Simulation summary

[r²SCAN] BaCuSb₂ in P4/nmm, #129: E_f = -0.6 eV per atom
[r²SCAN] NaBe₄SbO₇ in F-43m, #216: E_f = -2.5 eV per atom
[HSEsol] MgZnTe₂ in P-4m2, #115: E_f = -0.8 eV per atom
[r²SCAN] RbKSiF₆ in P4/nmm, #129: E_f = -3.4 eV per atom
[r2SCAN+D4] zirconium(III) iodide in Pnnm, #58: E_f = -1.0 eV per atom [observed: ZrI3 (phase not stated): formation enthalpy -397.48 kJ/mol (298 K)]
[r²SCAN] Eu₂GaAl₃ in R-3m, #166: E_f = -0.5 eV per atom
[r²SCAN] NaMgAs in F-43m, #216: E_f = -0.7 eV per atom
[r²SCAN] TiTaC₂ in I4₁/amd, #141: E_f = -0.9 eV per atom
[r²SCAN] beryllium carbonate in Ama2, #40: E_f = -2.0 eV per atom [observed: BeCO3 (phase not stated): formation enthalpy -245 kcal/mol (298.15 K)]
[r²SCAN] Cr3NiSb4 in Fmm2: E_f = -0.1 eV per atom
[r2SCAN+U] Cu₂CoCrO₄ in P-3m1, #164: E_f = -1.4 eV per atom
[r²SCAN] HgCdO2 in Cm: E_f = -0.8 eV per atom
[PBE] lithium hexaboride in Pm-3m, #221: E_f = 0.0 eV per atom
[PBE] SrCeN2 in R-3m: E_f = -1.2 eV per atom
[PBE] HoAl in Pbcm: E_f = -0.4 eV per atom
[r²SCAN] Sr2CuMnO3S in P4/nmm: E_f = -2.2 eV per atom